DFT results

TiSi2O6 (space group C222), at 12 GPa by GGA-PBEsol (remark: doubtful) -> mean electron mass 3.66 electron masses
Li2TaAsO6 (space group P4/m), on the lattice of Li2TaNbO6 by MS2 -> mean electron mass 0.30 electron masses
spinel cadmium indium oxide (space group Fd-3m) by GGA-PBE -> mean electron mass 0.16 electron masses
Sr2SnS4 (space group Ama2), +2% uniaxial strain along [100] by r2SCAN meta-GGA -> mean electron mass 0.47 electron masses
Hf3Si3N8 (space group P31c) by MS2 -> mean electron mass 1.64 electron masses
CaTlScN2 (space group R3m) by GGA-PBEsol (remark: doubtful) -> mean electron mass 2.16 electron masses
Zn2SO (space group Cm) by WC -> mean electron mass 0.16 electron masses
Sr2CrN3 (space group P-1), at 3 GPa by MS2 -> mean electron mass 1.09 electron masses
CaF2 (calcium difluoride) (space group Fm-3m), under biaxial strain of +1% in the (001) plane by PW91 -> mean electron mass 0.55 electron masses
LuInTa2O8 (space group P2) by DFT-LDA -> mean electron mass 2.02 electron masses
Cs2ClBr (space group P4/mmm) by r2SCAN meta-GGA -> mean electron mass 0.34 electron masses
TiSiC2 (space group P63mc), -4.5% uniaxial strain along [1-100] by PW91 -> mean electron mass 0.39 electron masses
WMo3Te8 (space group P-6m2) by rSCAN -> mean electron mass 0.49 electron masses
Zn3SSe2 (space group P3m1), +1% axial strain in the [1-100] direction by DFT-LDA -> mean electron mass 0.11 electron masses
PbLa2TiO6 (space group R-3) by GGA-PBE (remark: doubtful) -> mean electron mass 1.06 electron masses
MgSnO2 (space group P4mm) by PBEsol+D3 -> mean electron mass 0.47 electron masses